Al5NAs3Sb in Cm
functional: r²SCAN
ΔH$_f$: -0.54 eV per atom

CuMoO$_4$-III
functional: HISS
remark: not the ground state
theoretical largest E$_g$ near the Fermi energy: 3.600 eV
theoretical HOMO-LUMO gap: 3.600 eV
largest on-site spin moment: 0.802 μB

tetragonal Ir$_2$ZnGa in P4/mmm, neutral Ga$_{\mathrm{Zn}}$, 32-atom cell
functional: r²SCAN
DOS within ~0.4 eV of E$_F$: 0.224 states/eV per atom

Mo2O3 in R-3c, (10-11) surface, 9.7 Å film
functional: PBEsol+DMFT
max. long-lived d moment (PM state): 0.485 μB
largest instantaneous d-shell moment m$_{inst}$: 1.714 μB
m*/m$_{band}$: 1.476